Simulation summary

Calculations on a lone Zr ad-atom on Ti(0001) with RPBE (remark: the same calculation in r2SCAN+rVV10 missed its lab check on barriers) yield a ΔE_hop, easy direction of 0.085 eV.
Calculations on the Al knock-on in aluminum oxide (corundum phase, 190 atoms, 0 K, one run, recoil atom 6-fold coordinated by O, initial kinetic energy 15.7 eV, directed at ≈3° to [000-1] and 61° to the vector toward a coordinating atom, along a line passing 0.2 Å from the Al atom 3.8 Å in front) with r2SCAN molecular dynamics yield a potential energy increase ΔU with respect to the ideal lattice after 3.19 fs of 0.91 eV, a potential energy increase ΔU with respect to the ideal lattice after 5.31 fs of 1.99 eV, a potential energy increase ΔU with respect to the ideal lattice after 7.48 fs of 2.92 eV, a potential energy increase ΔU with respect to the ideal lattice after 10.9 fs of 3.56 eV, a potential energy increase ΔU with respect to the ideal lattice after 15.78 fs of 3.82 eV and a potential energy increase ΔU with respect to the ideal lattice after 23.73 fs of 7.34 eV.
With r2SCAN+rVV10, we obtain for a bilayer of GaSe-type GaInS2 (S-Ga-In-S from the bottom) on PtSe2 with its upper layer shifted 5/6 of the cell's long diagonal from AbC CaaC stacking (stacking written bottom first, anion sites capitalized, strained to a common cell, AbC AbbA stacking sits at 1/3) (remark: not checked against measurements) an energy relative to AbC AbbA stacking of 50.21 meV per unit cell, an interlayer distance between facing atomic planes of 3.540 angstrom and a Δφ (electrostatic potential in vacuum, above minus below) of -342.4 mV.
Calculations on the reaction Rh(EtCp)(chd)* → Rh(chd)* + (EtCp)* on Rh(100) (chd: 1,3-cyclohexadiene) with r2SCAN+rVV10//rev-vdW-DF2 (remark: the same calculation in rev-vdW-DF2 missed its lab check; the path may rise further; only an estimate, as no saddle converged) yield an activation energy from the adsorbed reactant of 0.16 eV and an Ea,app (from the gas-phase reactant) of -2.17 eV.
Calculations on an O atom replacing the N of an N dangling bond backed by two Si, near the Si3N4 interface on polar GaN faces (Si3N4/GaN interface #2 (N-polar, (000-1)), 2.5 Å on the amorphous Si3N4 side) with TASK (remark: one site in one model; one charge is only metastable; its depth differs with its charge; the same calculation in HSE06 missed its lab check) yield a trap energy ET − EV for the 0/-1 transition, with respect to the GaN valence band of 3.73 eV and a trap energy ET − EV for the 0/-2 transition, with respect to the GaN valence band of 3.67 eV.
With RPBE//rev-vdW-DF2, we obtain for the reaction cyclo[CH2CH2CH2CH2CH2]* → cyclo[CH2CH2CH2CH2CH]* + H* on Si/Ti-terminated C54-TiSi2(131) (axes a < b < c) an Ea,app (from the gas-phase reactant) of 1.04 eV.
With LAK on r2SCAN geometries, we obtain for a Ga atom (bonded to 5 O; 3.25 Å from the defect) at an O vacancy (charge 0; the missing O was bonded to 2 In and 2 Ga; nearest metals Ga at 1.6 Å, In at 1.8 Å, In at 2.5 Å, Ga at 2.8 Å and Zn at 2.9 Å) in In-Ga-Zn oxide (amorphous, 2:3:1 metal atomic ratio) (remark: such values missed their lab check; a learned potential made the glass) a C_Q (e²qQ/h) of ⁷¹Ga of -16.8 MHz.
Calculations on sulfur trapped by the nitrogen vacancy in tantalum nitride (P-62m) (S adjacent to 5 Ta and 2 N, including the cost of creating the N vacancy, relative to gas-phase S2 and pure nitrogen) with r2SCAN (remark: not checked against measurements) yield a solution energy E_sol excluding zero-point energy of 3.58 eV and a dissolution energy including zero-point vibrational energy of 3.64 eV.
Calculations on a surface Al atom (bonded to 3 N, and to N of the adsorbate; 0.1 Å above the adsorbate-free surface's top heavy atom; one of 2 alike) beside intact adsorbed Hf(NEtMe)4 on clean AlN(10-10) slab (coverage = 0.59/nm2) with r2SCAN ΔSCF on r2SCAN+rVV10 geometries (remark: its lab check passed, but had no case like this; partly dissociated, with a bond stretched by over 18%; at best metastable, as a reacted form is lower) yield a ΔEB(Al 2p3/2) relative to the substrate line of -0.18 eV, an initial-state part of BE(Al 2p3/2) − BE(substrate Al 2p3/2) of -0.22 eV and a final-state (screening) contribution to the Al 2p3/2 binding energy shift from the substrate line of 0.04 eV.
With detailed balance with unit sticking on r2SCAN+rVV10//rev-vdW-DF2, we obtain for SiI3OCH(CH2N(CH3)2)(CH3) adsorbed on Ni/Si-terminated NiSi(010) (axes b < a < c) (remark: the same calculation in rev-vdW-DF2 missed its lab check on binding energies; the surface itself rearranges) a log₁₀ of the desorption rate coefficient in s⁻¹ at 200 °C of -1.1, a log₁₀ of the desorption rate coefficient in s⁻¹ at 300 °C of 2.5 and a log₁₀ of the desorption rate coefficient in s⁻¹ at 400 °C of 5.0.
Calculations on 2H-MoS2 (P63/mmc) with Re on 3.12% of the Mo sites (5.8×10²⁰ cm⁻³) (bulk layered crystal, periodic array of neutral dopants, at the undoped r2SCAN+rVV10 lattice, no spin-orbit coupling) with TASK on r2SCAN+rVV10 geometries (remark: not checked against measurements) yield a cell volume times rms matrix element of the dopant potential between conduction states separated by 1.14 Å⁻¹ and lying 0.01 eV from the band edge of 91 eV Å³.
With RPBE//r2SCAN+rVV10, we obtain for the ligand transfer F* + TiBr4 → Br* + TiFBr3, which hands Br to a top La atom (originally bonded to 9 F) on LaF3(0001) (1.33 nm² cell) (remark: not checked against measurements; other bonds change too) a ΔE_rxn (separated reactants → separated products) of -0.13 eV, a reaction energy before product desorption, relative to the separated reactants of 0.12 eV and a product desorption energy of -0.25 eV.
Calculations on a V_O–H complex near the Al2O3/GaN(0001) interface (Al2O3/GaN interface #1 (Ga-polar, (0001)), 1.1 Å on the amorphous Al2O3 side) with HSE06 (remark: one site in one model; includes a wider rearrangement of the stack; a lower structure may be missing; not checked against measurements) yield a BE w.r.t. free H atom (positive = bound, midgap EF in GaN) of 2.60 eV.
Calculations on Nb on Ni's site in amorphous Ni55W45 (mean over sites) with RPBE on r2SCAN geometries (remark: not checked against measurements; a learned potential made the glass) yield a ΔE_sub, reference: bulk Nb, bulk Ni of 0.44 eV.
With r2SCAN, we obtain for a W atom (bonded to 1 O at 2.29 Å and 11 W at 2.72 to 3.32 Å; 2.9 Å from the defect's centre; 1.4 Å into the electrode from the electrode's outer plane that the polarization points towards) at a W vacancy (in the electrode's outer plane that the polarization points towards) in a stack of W(001)/o-Hf0.5Zr0.5O2/W(001) capacitor with an excess of 6.0 O/nm² (remark: one small model of the interface; the stack has a lower, rebuilt form; includes a wider rearrangement of the stack; atoms move off their sites) a Bader charge on W in the ground state of 0.30 e.
With spin-polarized r2SCAN+rVV10 on geometries relaxed without spin, we obtain for a wurtzite-structured Al0.86Sc0.14N(0001) thin film with tungsten-terminated WN(0001) top and bottom electrodes shorted together (abrupt-interface single-domain slab with 8 cation planes, minority cations forming ordered zigzag chains, film lattice imposed in plane on NiAs-type WN) (remark: the same calculation in r2SCAN+rVV10 missed its lab check; includes any change in the interface's bonding) a Φn(P away from electrode) − Φn(P toward electrode) of -0.75 eV.
Calculations on the removal of one surface atom as SiI(g) on initially unpassivated, dimerized silicon (100) in the buckled p(2×2) structure, after adsorbing 6.8 iodine atoms per nm² (simulation cell with a 1.18 nm² cross-section parallel to the surface) with rev-vdW-DF2//r2SCAN+rVV10 (remark: not checked against measurements; an upper bound) yield a removal energy at the easiest site found, with any ligands taken from the surface of 5.06 eV.
Calculations on gaseous NiCl(NH2) (name: amidochloronickel) with binary-encounter-Bethe (BEB) theory on G0W0 levels//ωB97X-D3(BJ) (remark: not checked against measurements) yield a peak total electron-impact ionisation cross-section of 9.41 Å² and an energy of the electron-impact ionisation cross-section maximum of 88 eV.
Calculations on Fe on Ti's site in rutile TiO2 (P42/mnm) (net spin 5 μB at charge -1 and 4 μB at charge -2) with r2SCAN (remark: depends on the cell's size; the host also self-traps holes; from an extrapolated curve; such barriers missed their lab check, and real ones can be far lower) yield an activation barrier for capture of a hole at charge -2, Marcus model of 0.93 eV.
With scalar-relativistic r2SCAN, we obtain for the hafnium–mercury neutral-atom pair in isolation (lowest-energy spin-unrestricted solution found) a S² expectation value at an internuclear distance of 2.8 Å of 2.14.
With r2SCAN+rVV10, we obtain for the etch step (*Ge)(*GeF)GeF2 + HF(g) → (*GeF)GeF3 + *GeH (HF breaking the Ge-Ge back bond; once the site has reacted with 1 F2) on (110) surface of germanium with every outermost atom terminated by a single fluorine atom (computational cell spanning 1.36 nm² in the surface plane) (remark: not checked against measurements) an initial-state adsorption energy Ead (negative for binding) of -0.47 eV, an energy of the product state with respect to the non-interacting reactants of -0.41 eV and an energy of reaction from isolated reactants to product at the most favorable site sampled of -0.60 eV.
With r2SCAN, we obtain for an O atom (bonded to 3 Ga at 1.83 to 2.03 Å) in amorphous oxide of Ga and Zn in the atomic ratio 2:1 (pristine, quenched model 4) (remark: such values missed their lab check; a learned potential made the glass; the sign means little, as η is near 1) a C_Q(¹⁷O) of 5.10 MHz and an asymmetry parameter of the nuclear quadrupole interaction of 0.96.
With DD-RSH-CAM, we obtain for a Zr substitutional on Ga in GaAlSb2 (P-4m2) (chemically ordered alloy) a shortest Zr–Sb bond length, q = +1 of 2.79 angstrom, a magnitude of the Zr displacement from its lattice site for defect charge +1 of 0.07 angstrom, a shortest Zr–Sb bond length, q = 0 of 2.78 angstrom and a magnitude of the Zr displacement from its lattice site for defect charge 0 of 0.02 angstrom.
Calculations on Mn diffusion by exchange with a vacancy in zirconium carbide (Fm-3m) (replacing zirconium, with a zirconium-site vacancy as its partner) with RPBE on r2SCAN geometries (remark: not checked against measurements) yield an impurity–vacancy binding energy (positive if attractive) of 1.25 eV.
Calculations on the intermediate in the aqueous cleavage of the Si-O bond of Si(OH)2-O in the ring Si(OH)2O(SiH2O) (a cluster model of strained SiO2) by OH⁻ with N(CH3)4⁺ (3 further explicit waters, etchant at 1 mol/L, its parts already together, associative path; at this point: adduct) with B3LYP-D4/C-PCM yield an internuclear distance of the scissile Si–O bond to the leaving group of 1.920 angstrom.
With TASK on r2SCAN geometries, we obtain for 3.0×10²¹ cm⁻³ Be-doped SiC (polytype 4H, P63mc, C-site dopant fraction 6.25%) (charge-neutral periodic doping, quasicubic site bonded to 4 silicon atoms, cell fixed to the undoped r2SCAN lattice, dopant site symmetry 3m, no spin-orbit interaction) (remark: not checked against measurements; another form is close in energy, and other methods may prefer it) a mag. moment/dopant of 0.28 Bohr magnetons, a μ(Be) of 0.07 Bohr magnetons and a spin moment on the atoms adjacent to Be of 0.06 Bohr magnetons.
With r2SCAN + one-dimensional multiphonon theory with HSE06 coupling, we obtain for the Sn–H complex (Sn_Hf–H_i) in m-hafnia (M_tot = 0 μ_B at q = +1, M_tot = 1 μ_B at q = 0) (remark: one charge is never the lowest (negative U); from an extrapolated curve; near or past the s-wave limit, so it only shows fast capture; such values missed their lab check badly, and real capture can be far faster) an electron trapping cross-section at 300 K, direct multiphonon mechanism, trap charge +1 before capture of 4.9e-13 cm².
Calculations on the gas-phase dissociative electron attachment e⁻ + Co(CO)2(NO)(PMe3) → Co(CO)(NO)(PMe3)⁻ + CO with r2SCAN-D4//ωB97X-D3(BJ) (remark: not checked against measurements) yield a thermodynamic threshold energy at 0 K of 1.01 eV.
With vdW-DF2, we obtain for clean Si-Co-Si trilayer-terminated CoSi2(111) with adsorbed NbCl5 (not dissociated, surface concentration 0.91E14 cm-2) (remark: partly dissociated, with a bond stretched by over 18%; at best metastable, as a reacted form is lower in r2SCAN+rVV10) a length of the shortest adsorbate-to-surface Nb-Co bond of 2.85 angstrom.
Calculations on the band of the bend of OH bonded to Si (mixed with the motion of the slab's own bonds; the higher in wavenumber of 2 such; one mode per cell) at the reacting site before the step O-H* + SiH2I2 → O-SiH2I* + HI on amorphous SiO2 surface with 4.1 OH groups per nm² (cell covering 1.5 square nanometres) with rev-vdW-DF2 (remark: such values missed their lab check in r2SCAN+rVV10; one small patch, and a learned potential made the glass; less sure, as it couples to atoms that were held) yield a harmonic wavenumber of 852 1/cm.
Calculations on a Sb substitutional on Cd in Mg3CdTe4 (P-43m) (chemically ordered alloy) with DD-RSH-CAM (remark: spin-orbit coupling matters here, and is left out; a charge may not be stable) yield a transition level ε(3+/2+) measured from the VBM of 0.02 eV, a transition level ε(3+/2+) measured down from the CBM of 3.34 eV, a transition level ε(-/2-) measured from the VBM of 3.28 eV and a transition level ε(-/2-) measured down from the CBM of 0.08 eV.
Calculations on Ti substituting for Ga at a mixed (a+c) threading dislocation in gallium nitride (P6_3mc) (1/3⟨11-23⟩(1-100) slip system, dislocation line along [0001], lowest-energy core configuration found, 1 defect per 10.4 Å of dislocation length) with r2SCAN yield a nearest-neighbor distance of Ti in bulk, q = +1 of 1.93 angstrom and a Löwdin partial charge of Ti in the bulk for the +1 charge state of 1.34 e.